Simulation summary

Crystal, Theory, Shortest distance across [Å], Interface dipole [eV]
AlB2-type YSi₂ (11-20)/MoO₃ (100) interface, r2SCAN+rVV10, 1.67, -2.57